Within r2SCAN + Boltzmann transport, fcc Rh(111) surface with one N adatom per surface cell (100 Å² surface cell) (remark: this method missed its lab check) is found to have a diffuseness 1 - p of electron scattering (share of drift momentum lost, 0 if specular) of 0.790, an added resistivity times thickness per surface of a thick film of 4.10 μΩ cm nm, a diffuse-scattering cross-section per defect of 15.6 Å² and a rise in resistivity times thickness over the clean surface's, scaled to one defect per nm² of 0.81 μΩ cm nm.
bcc W(110) roughened by a half-monolayer strip of its own atoms between two straight steps (steps about 12.9 Å apart, 71 Å² surface cell) was studied in LAK + Boltzmann transport (remark: the same calculation in r2SCAN missed its lab check), where its diffuseness 1 - p of electron scattering (share of drift momentum lost, 0 if specular) equals 0.487, its added resistivity times thickness per surface of a thick film (averaged over current directions) equals 7.94 μΩ cm nm, its added resistivity times thickness per surface of a thick film (current along [1-1-1], parallel to the steps) equals 5.92 μΩ cm nm and its added resistivity times thickness per surface of a thick film (current along [1-12], across the steps) equals 9.98 μΩ cm nm.
C* on hcp Ru(0001), one adsorbate per cell (101 Å² surface cell) was studied in LAK + Boltzmann transport (remark: the same calculation in r2SCAN missed its lab check), where its diffuseness 1 - p of electron scattering (share of drift momentum lost, 0 if specular) equals 0.410, its added resistivity times thickness per surface of a thick film equals 2.94 μΩ cm nm, its diffuse-scattering cross-section per defect equals 37.9 Å² and its rise in resistivity times thickness over the clean surface's, scaled to one defect per nm² equals 2.72 μΩ cm nm.
fcc Cu(110) surface with one H adatom per surface cell (108 Å² surface cell) was studied in PBEsol + Boltzmann transport (remark: the same calculation in r2SCAN missed its lab check), where its diffuseness 1 - p of electron scattering (share of drift momentum lost, 0 if specular) equals 0.245, its added resistivity times thickness per surface of a thick film (averaged over current directions) equals 3.21 μΩ cm nm, its added resistivity times thickness per surface of a thick film (current along [1-10]) equals 2.65 μΩ cm nm, its added resistivity times thickness per surface of a thick film (current along [001]) equals 3.77 μΩ cm nm, its diffuse-scattering cross-section per defect equals 14.4 Å² and its rise in resistivity times thickness over the clean surface's, scaled to one defect per nm² equals 1.89 μΩ cm nm.
Within LAK + Boltzmann transport, atomically smooth, adsorbate-free Zr-terminated ZrAl(010) with the CrB structure (cut with its top layer 0.96 Å above the next (Al) layer, primitive surface cell) (remark: the same calculation in r2SCAN missed its lab check on pure metals) is found to have a diffuseness 1 - p of electron scattering (share of drift momentum lost, 0 if specular) of 0.091, an added resistivity times thickness per surface of a thick film (averaged over current directions) of 1.83 μΩ cm nm, an added resistivity times thickness per surface of a thick film (current along [100]) of 0.31 μΩ cm nm, an added resistivity times thickness per surface of a thick film (current along [001]) of 3.36 μΩ cm nm, a diffuseness 1 - p of electron scattering (share of drift momentum lost, 0 if specular) (before relaxation) of 0.083 and an added resistivity times thickness per surface of a thick film (if it were fully diffuse) of 20.25 μΩ cm nm.
Si-terminated fluorite CoSi2(111) with a flat, clean surface (cut with its top layer 0.77 Å above the next (Co) layer, primitive surface cell) was studied in r2SCAN + Boltzmann transport (remark: this method missed its lab check on pure metals), where its diffuseness 1 - p of electron scattering (share of drift momentum lost, 0 if specular) equals 0.310, its added resistivity times thickness per surface of a thick film equals 5.85 μΩ cm nm, its diffuseness 1 - p of electron scattering (share of drift momentum lost, 0 if specular) (before relaxation) equals 0.314 and its added resistivity times thickness per surface of a thick film (if it were fully diffuse) equals 18.88 μΩ cm nm.
clean, flat fcc Ir(511) surface (primitive surface cell) was studied in PBEsol + Boltzmann transport (remark: the same calculation in r2SCAN missed its lab check), where its diffuseness 1 - p of electron scattering (share of drift momentum lost, 0 if specular) equals 0.696, its added resistivity times thickness per surface of a thick film (averaged over current directions) equals 5.13 μΩ cm nm, its added resistivity times thickness per surface of a thick film (current along [01-1]) equals 3.79 μΩ cm nm, its added resistivity times thickness per surface of a thick film (current along [2-5-5]) equals 6.46 μΩ cm nm, its diffuseness 1 - p of electron scattering (share of drift momentum lost, 0 if specular) (before relaxation) equals 0.673 and its added resistivity times thickness per surface of a thick film (if it were fully diffuse) equals 7.37 μΩ cm nm.
Si-terminated C54 TiSi2(010) with a flat, clean surface (cut with its top layer 0.62 Å above the next (Si) layer, primitive surface cell, with a the shortest axis and c the longest) was studied in PBEsol + Boltzmann transport (remark: the same calculation in r2SCAN missed its lab check on pure metals), where its diffuseness 1 - p of electron scattering (share of drift momentum lost, 0 if specular) equals 0.181, its added resistivity times thickness per surface of a thick film (averaged over current directions) equals 3.52 μΩ cm nm, its added resistivity times thickness per surface of a thick film (current along [100]) equals 1.50 μΩ cm nm, its added resistivity times thickness per surface of a thick film (current along [001]) equals 5.53 μΩ cm nm, its diffuseness 1 - p of electron scattering (share of drift momentum lost, 0 if specular) (before relaxation) equals 0.144 and its added resistivity times thickness per surface of a thick film (if it were fully diffuse) equals 19.38 μΩ cm nm.
Within PBEsol + Boltzmann transport, Pmmn Cu3Al(100) with one adsorbed C atom per cell (92 Å² surface cell, with the a axis shorter than b) (remark: the same calculation in r2SCAN missed its lab check on pure metals) is found to have a diffuseness 1 - p of electron scattering (share of drift momentum lost, 0 if specular) of 0.545, an added resistivity times thickness per surface of a thick film (averaged over current directions) of 8.80 μΩ cm nm, an added resistivity times thickness per surface of a thick film (current along [001]) of 7.88 μΩ cm nm, an added resistivity times thickness per surface of a thick film (current along [010]) of 9.72 μΩ cm nm, a diffuse-scattering cross-section per defect of 41.0 Å² and a rise in resistivity times thickness over the clean surface's, scaled to one defect per nm² of 6.62 μΩ cm nm.
I4/mmm Pt2Si(112) with 14.6 O atoms per nm², deposited at random and annealed (mean of 2 samples, 137 Å² surface cell) was studied in LAK + Boltzmann transport (remark: the same calculation in r2SCAN missed its lab check on pure metals), where its diffuseness 1 - p of electron scattering (share of drift momentum lost, 0 if specular) equals 0.876, its added resistivity times thickness per surface of a thick film (averaged over current directions) equals 26.25 μΩ cm nm, its added resistivity times thickness per surface of a thick film (current along [11-1]) equals 24.38 μΩ cm nm and its added resistivity times thickness per surface of a thick film (current along [1-10]) equals 28.07 μΩ cm nm.
Within LAK + Boltzmann transport, CsCl-type RuSi(110) with 15.6 O atoms/nm², randomly deposited and annealed (mean of 2 samples, 96 Å² surface cell) (remark: the same calculation in r2SCAN missed its lab check on pure metals; a wider cell would probably scatter more) is found to have a diffuseness 1 - p of electron scattering (share of drift momentum lost, 0 if specular) of 0.647, an added resistivity times thickness per surface of a thick film (averaged over current directions) of 20.90 μΩ cm nm, an added resistivity times thickness per surface of a thick film (current along [001]) of 18.72 μΩ cm nm and an added resistivity times thickness per surface of a thick film (current along [1-10]) of 23.12 μΩ cm nm.
Within LAK + Boltzmann transport, Al-terminated CsCl-type NiAl(111) with a flat, clean surface (primitive surface cell) (remark: the same calculation in r2SCAN missed its lab check on pure metals) is found to have a diffuseness 1 - p of electron scattering (share of drift momentum lost, 0 if specular) of 0.794, an added resistivity times thickness per surface of a thick film of 12.59 μΩ cm nm, a diffuseness 1 - p of electron scattering (share of drift momentum lost, 0 if specular) (before relaxation) of 0.796 and an added resistivity times thickness per surface of a thick film (if it were fully diffuse) of 15.86 μΩ cm nm.
Within PBEsol + Boltzmann transport, bcc Mo(110) with 8.0 N atoms per nm², deposited at random and annealed (mean of 2 samples, 112 Å² surface cell) (remark: the same calculation in r2SCAN missed its lab check) is found to have a diffuseness 1 - p of electron scattering (share of drift momentum lost, 0 if specular) of 0.740, an added resistivity times thickness per surface of a thick film (averaged over current directions) of 7.59 μΩ cm nm, an added resistivity times thickness per surface of a thick film (current along [001]) of 8.72 μΩ cm nm and an added resistivity times thickness per surface of a thick film (current along [1-10]) of 6.43 μΩ cm nm.
Within r2SCAN + Boltzmann transport, CsCl-type RuAl(110) with one adsorbed C atom per cell (101 Å² surface cell) (remark: this method missed its lab check on pure metals) is found to have a diffuseness 1 - p of electron scattering (share of drift momentum lost, 0 if specular) of 0.555, an added resistivity times thickness per surface of a thick film (averaged over current directions) of 6.06 μΩ cm nm, an added resistivity times thickness per surface of a thick film (current along [001]) of 2.00 μΩ cm nm, an added resistivity times thickness per surface of a thick film (current along [1-10]) of 10.11 μΩ cm nm, a diffuse-scattering cross-section per defect of 14.5 Å² and a rise in resistivity times thickness over the clean surface's, scaled to one defect per nm² of 1.58 μΩ cm nm.
D022 Al3Ti(112) with one adsorbed C atom per cell (110 Å² surface cell) was studied in r2SCAN + Boltzmann transport (remark: this method missed its lab check on pure metals), where its diffuseness 1 - p of electron scattering (share of drift momentum lost, 0 if specular) equals 0.895, its added resistivity times thickness per surface of a thick film (averaged over current directions) equals 22.60 μΩ cm nm, its added resistivity times thickness per surface of a thick film (current along [11-1]) equals 27.98 μΩ cm nm, its added resistivity times thickness per surface of a thick film (current along [1-10]) equals 17.23 μΩ cm nm, its diffuse-scattering cross-section per defect equals 22.7 Å² and its rise in resistivity times thickness over the clean surface's, scaled to one defect per nm² equals 5.73 μΩ cm nm.
Within PBEsol + Boltzmann transport, a fluorite AuAl2(110) slab carrying one F adatom per surface supercell (153 Å² surface cell) (remark: the same calculation in r2SCAN missed its lab check on pure metals; the bare face reconstructs in this cell) is found to have a diffuseness 1 - p of electron scattering (share of drift momentum lost, 0 if specular) of 0.399, an added resistivity times thickness per surface of a thick film (averaged over current directions) of 7.00 μΩ cm nm, an added resistivity times thickness per surface of a thick film (current along [1-10]) of 5.26 μΩ cm nm, an added resistivity times thickness per surface of a thick film (current along [001]) of 8.69 μΩ cm nm, a diffuse-scattering cross-section per defect of 16.9 Å² and a rise in resistivity times thickness over the clean surface's, scaled to one defect per nm² of 2.97 μΩ cm nm.